zinc-blende InP (F-43m), P on In's site next to Se on P's site, charge +1, atom: P with 3 P at 2.25 Å, part of the defect / PBEsol ΔSCF on r²SCAN geometries (remark: such values missed their lab check, which had only other elements; one k-point can split like atoms by about 0.3 eV) / P 2p BE shift vs. pristine crystal: 1.65 eV